DFT results

According to hybrid DFT (HSE06), O vacancy with added S near the amorphous HfO2/amorphous InGaZnO4 interface (5.7 Å from interface 1 on the amorphous HfO2 side) (remark: one site in one model; the passivant doesn't stay bonded at the defect; its depth differs with its charge; this method missed its lab check) has an isotropic 33S hyperfine parameter at the most spin-polarized atom in charge state +3 of 12.7 MHz.